## C in Fd-3m, Mg on C's site next to N on C's site, charge +1, spin 1, about C3v symmetry, nucleus: C with 4 C at 1.49 to 1.56 Å, 1.49 Å from the atom with the most spin, mean of 6 alike
HSE results
smallest-magnitude principal value of the ¹³C hyperfine tensor: -4.22 MHz
intermediate-magnitude principal value of the ¹³C hyperfine tensor: -7.72 MHz
principal ¹³C hyperfine coupling constant of largest magnitude: -8.73 MHz
core-polarization correction to the ¹³C Fermi-contact hyperfine coupling: -0.39 MHz

## zincblende silicon carbide, Ag_Si, 3C polytype, charge -2, spin 1/2, about C3v symmetry, nucleus: C with 4 Si at 1.87 to 1.90 Å, 6.4 Å from the atom with the most spin, mean of 3 alike
HSE results
smallest-magnitude principal value of the ¹³C hyperfine tensor: 7.29 MHz
intermediate-magnitude principal value of the ¹³C hyperfine tensor: 7.33 MHz
principal ¹³C hyperfine coupling constant of largest magnitude: 11.2 MHz
core-polarization correction to the ¹³C Fermi-contact hyperfine coupling: -1.24 MHz